DFT results

We ran r²SCAN with HSE06 band edges on interstitial hafnium in strontium hafnium oxide (Sr₂Hf₃O₈) (C2/m, No. 12) (in the growth limit that most favours this defect) and found that its energy of defect formation with the Fermi level at the gap centre is -1.92 eV.

We ran r²SCAN with HSE06 band edges on an aluminum-on-zinc substitution in ordered Ba₀.₅Sr₀.₅ZnOSe (P3m1, No. 156) (defect on 1c at 2/3, 1/3, 0.77, in the growth limit where it forms most readily) and found that its energy of defect formation with the Fermi level at the gap centre is 2.02 eV.

When a magnesium-site vacancy in MgBeSi₂P₄ (I-4, No. 82) is calculated with DD-RSH-CAM (remark: further charges may be stable), the acceptor level (0/-) above Ev is 0.81 eV, the acceptor level (0/-) below Ec is 1.28 eV, the double acceptor level (-/2-) above Ev is 1.30 eV and the double acceptor level (-/2-) below Ec is 0.79 eV.

We ran r²SCAN+rVV10 with HSE06 band edges on C on P's site in Sr3In2P4 (Pnnm) (site 4g at 0.24 0.57 0) and found that its ZPL energy for hole capture by the -1 charge state is 0.69 eV, its reorganisation energy λ for hole capture by a centre of charge -1 is 0.32 eV, its average vibrational quantum for hole capture by a center of charge -1 is 24 meV, its lower bound on the Huang–Rhys factor S for hole capture in charge state -1 is 13.3, its classical hole capture barrier (q = -1) is 0.11 eV and its luminescence band maximum for radiative capture of a hole by the defect with charge -1 is 0.38 eV.

We ran r²SCAN+rVV10 on a (001)-oriented surface of α-HgI₂ (outermost layer I, subsurface Hg) and found that its work of cleavage is 14.7 meV/Å² and its mean of the two principal surface stresses (tension positive) is 0.1 N/m.

We ran HSE06 on a (010)-oriented surface of yttrium aluminum nitride (YAl₃N₄) (Cm, No. 8) (outermost layer YAl₃N₄, subsurface YAl₃N₄, from the bulk band edges) and found that its ionization potential is 4.5 eV.

When a neutral tellurium-site vacancy in Ba₄Ag₄Si₂Te₉ (Pbam, No. 55) (Wyckoff 8i, x = 0.24, y = 0.06, z = 0.3, tellurium-rich growth) is calculated with r²SCAN+rVV10, the E_f is 2.1 eV.

When a phosphorus-on-silicon substitution in Ba₃Si₂B₆O₁₆ (P-1, No. 2) is calculated with HSE06, the transition level (+/-) above Ev is 5.09 eV and the transition level (+/-) below Ec is 2.28 eV.

When a (110)-oriented surface of intermetallic NdCr₄Al₈ (I4/mmm, No. 139) (outermost layer half a plane of Cr, subsurface 2 Al) is calculated with r2SCAN, the mean of the two principal surface stresses (tension positive) is 1.1 N/m.

We ran r²SCAN+rVV10 on the (11-20) surface of SnGe7Te8 (R3m) (ending in Ge4Te4 over SnGe3Te4, from the bulk band edges) and found that its electron affinity is 4.2 eV.

When the (01-12) surface of Co2Sn3Te3 (R-3) (ending in half a plane of Sn over Te and, on the other side, ending in half a plane of Sn over 2 Te) is calculated with r2SCAN, the average surface energy is 0.92 J m⁻² and the mean tensile surface stress averaged over in-plane directions is 0.2 N/m.

We ran r2SCAN on a (010)-oriented surface of lanthanum yttrium oxide (LaYO₃) (Imma, No. 74) (outermost layer half a plane of LaO, subsurface O) and found that its out-of-plane displacement of outer lanthanum atoms (positive away from the slab centre) is 0.02 Å and its out-of-plane displacement of outer oxygen atoms (positive away from the slab centre) is -0.15 Å.

When a (001)-oriented surface of intermetallic Ni₂Pt (C2/m, No. 12) (outermost layer half a plane of Ni, subsurface Ni and Pt) is calculated with r2SCAN, the local moment on the nickel atoms nearest the surface is 1.00 μB and the local moment on the platinum atoms nearest the surface is 0.32 μB.

We ran r²SCAN with HSE06 band edges on a silver-on-gallium antisite in AgGaSiS₄ (I-4, No. 82) (in the growth limit that most favours this defect) and found that its defect formation energy at the valence band maximum (q = -1) is 2.64 eV, its defect formation energy at the valence band maximum (q = -2) is 4.26 eV and its defect formation energy at the valence band maximum (q = -3) is 8.71 eV.

When a (10-2)-oriented surface of Cu₂CoB₂O₆ (P2₁/c, No. 14) (outermost layer O, subsurface O and Cu₂CoBO₂) is calculated with r²SCAN+U, the local moment on the copper atoms nearest the surface is 0.65 μB and the local moment on the cobalt atoms nearest the surface is 2.56 μB.

We ran r²SCAN with HSE06 band edges on O vacancy in AgI3O8 (Pnc2) (site 4c at 0.08 0.25 0.41, in equilibrium with the phases into which the crystal would decompose) (remark: further charges may be stable) and found that its defect formation energy at the valence band maximum (q = +2) is -0.87 eV, its defect formation energy at the valence band maximum (q = +1) is 0.47 eV and its defect formation energy at the valence band maximum (q = 0) is 1.55 eV.

When the (001) surface of Ag2S2O7 (P-1) (ending in half a plane of O over half a plane of O and S) is calculated with r2SCAN, the mean of the two principal surface stresses (tension positive) is 0.5 N/m.

We ran HSE06 on a chlorine-on-oxygen substitution in sodalite-type Ca₄Al₆O₁₃ (crystallographic site 2a located at 0, 0, 0) (remark: further charges may be stable) and found that its transition level (+/-) above Ev is 5.37 eV and its transition level (+/-) below Ec is 0.19 eV.

We ran r2SCAN on a (021)-oriented surface of gamma0-Li₂ZnSiO₄ (outermost layer 2 Li, subsurface 2 O, from the bulk band edges) and found that its electron affinity is 1.9 eV.

We ran r²SCAN+rVV10 with HSE06 band edges on a sulfur-on-oxygen substitution in paralaurionite (Pb(OH)Cl) and found that its donor level (+/0) above Ev is 0.88 eV, its donor level (+/0) below Ec is 2.91 eV, its transition level (0/2-) above Ev is 3.38 eV and its transition level (0/2-) below Ec is 0.40 eV.

When a phosphorus-site vacancy in IrSbP (P2₁/c, No. 14) is calculated with r²SCAN with HSE06 band edges (remark: further charges may be stable), the acceptor level (0/-) above Ev is 0.11 eV and the acceptor level (0/-) below Ec is 1.35 eV.

When interstitial hydrogen in K₂(OH)Br (P2₁/m, No. 11) (in the growth limit that most favours this defect) is calculated with r²SCAN with HSE06 band edges, the defect formation energy at the valence band maximum (q = +1) is -1.78 eV, the defect formation energy at the valence band maximum (q = 0) is 1.64 eV and the defect formation energy at the valence band maximum (q = -1) is 6.13 eV.

We ran r²SCAN with HSE06 band edges on a lead-site vacancy in lead titanium oxide (Pb₅Ti₅O₁₄) (P1, No. 1) (1a site at x = 0.8, y = 0.22, z = 0.41, growth conditions giving the lowest defect formation energy) (remark: further charges may be stable; Its formation energy is below zero at every Fermi level, so either the crystal takes up this defect in bulk, or a competing phase that would limit it isn't listed) and found that its defect formation energy at the valence band maximum (q = +2) is -1.17 eV, its defect formation energy at the valence band maximum (q = 0) is -0.18 eV and its defect formation energy at the valence band maximum (q = -2) is 1.25 eV.

When a lanthanum-on-calcium substitution in barium calcium tungsten oxide (Ba₂CaWO₆) (I4/m, No. 87) is calculated with r²SCAN with HSE06 band edges (remark: further charges may be stable), the ZPL energy for hole capture by the 0 charge state is 3.93 eV, the reorganisation energy λ for hole capture by a centre of charge 0 is 0.77 eV, the average vibrational quantum for hole capture by a center of charge 0 is 83 meV, the lower bound on the Huang–Rhys factor S for hole capture in charge state 0 is 9.3, the classical hole capture barrier (q = 0) is 3.24 eV and the luminescence band maximum for radiative capture of a hole by the defect with charge 0 is 3.16 eV.